Calculated properties

We ran SevenNet-l3i5 (machine-learned potential) on a Ca atom occupying a Cd lattice site (CaCd) in chalcopyrite CdGeP2 (sublattice concentration 1/8) and found that its substitutional energy is -1.27 eV.